DFT results

rev-vdW-DF2 with HSE06 band edges gives Er on Y's site in rhombohedral YOF (space group R-3m) (with the pure elements as reservoirs) (remark: the guest's 4f shell is frozen; not checked against measurements) a defect formation energy with EF halfway between the VBM and CBM of 0.22 eV and a defect charge state q (EF at midgap) of 0.00 e.
rev-vdW-DF2 with HSE06 band edges predicts that Sr on Hf's site in HfZrO4 (space group Cmmm) (with the pure elements as reservoirs) (remark: not checked against measurements) has a defect formation energy with EF halfway between the VBM and CBM of 3.98 eV and a defect charge state q (EF at midgap) of -2 e.